adsorbate-free Ru(0001), surface Ru atom (bonded to H and 9 Ru; level with the adsorbate-free surface's top heavy atom; one of 4 alike) beside reacted SiH4 (split into SiH (on Ru) and 3 × H (on Ru)), surface concentration Γ = 0.99 nm⁻² / RPBE ΔSCF on r2SCAN+rVV10 geometries (remark: its lab check passed, but had no case like this; other products may be lower) / core-level Ru 3d5/2 binding energy (from the Fermi level, calibrated to one measured line): 279.70 eV / core-level Ru 3d5/2 binding-energy shift (relative to the substrate's own line): -0.30 eV
clean RuAl(110) surface, surface Ru atom (bonded to 6 Al and 4 Ru, and to W of the adsorbate; 0.1 Å above the adsorbate-free surface's top heavy atom) beside reacted WF6 (split into F4W (on Al and Ru) and 2 × F (on Al and Ru)), surface concentration Γ = 1.00 nm⁻² / r2SCAN ΔSCF on r2SCAN+rVV10 geometries (remark: its lab check passed, but had no case like this; its calibration, in a metal, may not carry over; other products may be lower) / core-level Ru 3d5/2 binding energy (from the Fermi level, calibrated to one measured line): 279.49 eV